Ga₆PAs₂Sb₃ (Pm, No. 6) / PET-OMat-S (machine-learned potential) / formation energy -0.21 eV atom⁻¹
CrCdTe₂ (R3m, No. 160) / SCAN / theoretical band gap Eg 0.00 eV